Simulation summary

Compound & Space group & System & Functional & Result & experiment \\
\hline
2H-CuGaO$_{2}$ & - & - & r2SCAN & calculated density 6.30 g/cm^3; energy relative to the most stable decomposition products -12 meV per atom; atomisation energy per atom 4.61 eV/atom & CuGaO2 (R-3m): density = 6.034 g/cm³ (X-ray) \\
CeCoGa & C2/m & - & r2SCAN & cell volume per atom 18.1 A^3/atom & - \\
NiSi3P4 & I-42m & - & r2SCAN+rVV10 & calculated band gap 0.43 eV & - \\
AlGeO$_{3}$ & P-31m, No. 162 & - & evGW0 from r2SCAN & smallest direct gap from eigenvalue self-consistent GW0 6.55 eV & - \\
SiS & Cmc21 & - & r2SCAN+rVV10 & cell volume per atom 22.1 A^3/atom & - \\
PdGeSb & P2$_{1}$/c, No. 14 & - & r2SCAN+rVV10 & shear modulus μ 50 GPa; Young's modulus 129 GPa & - \\
Ba$_{3}$HfTa$_{4}$O$_{15}$ & P4/mbm, No. 127 & - & r2SCAN & magnetic moment 0.00 μB per atom & - \\
BaZn$_{2}$O$_{3}$ & Pna2$_{1}$, No. 33 & - & r2SCAN & compression modulus 91 GPa & - \\
CaAs2P & P-1 & - & r2SCAN+rVV10 & shear modulus μ 33 GPa; Young's modulus 81 GPa & - \\
ZrOS & P213 & (210) surface & r2SCAN+rVV10 & surface energy 1.30 J/m² & - \\
Dy3TeSe2 & P-3m1 & - & r2SCAN+rVV10 & calculated density 8.58 g/cm^3; density of states at the Fermi level 0.474 per eV per atom & - \\
alpha-Ga$_{4}$GeO$_{8}$ & C2/m, No. 12 & - & r2SCAN & shear modulus μ 82 GPa; Young's modulus 214 GPa & - \\
Sc2PdAg & Fm-3m & - & r2SCAN & calculated band gap 0.00 eV & - \\
NaLi2LaBi2 & P-3m1 & - & HSE06 & calculated band gap 0.45 eV & - \\
Bi$_{2}$SbTe & R-3m, No. 166 & (10-14)-oriented surface & r2SCAN+rVV10 & surface energy 0.39 J/m² & - \\
RuSeS & P2$_{1}$3, No. 198 & - & r2SCAN & cell volume per atom 16.3 A^3/atom & - \\